Simulation summary

1. delta-WN (P-6m2), Cd substituting for W, 1 in 18: DFT (PBEsol) DOS within ~0.4 eV of EF 0.423 states/eV per atom
2. intermetallic Cu3Sn (P63/mmc), Pd_Sn, sublattice concentration 1/6: rMS-RPBEl DOS within ~0.4 eV of EF 0.300 states/eV per atom
3. intermetallic TiAlCu6 (Pmm2): DFT (LDA) DOS within ~0.4 eV of EF 0.461 states/eV per atom
4. iron aluminum boride Fe6Al2B (P-62m), B_Al^0, 27-atom host supercell: hybrid DFT (HSE06) DOS within ~0.4 eV of EF 0.262 states/eV per atom, spin polarization around the Fermi energy -47.78 %, total spin moment per cell 46.76 Bohr magnetons, largest local magnetic moment (spin contribution) 2.969 Bohr magnetons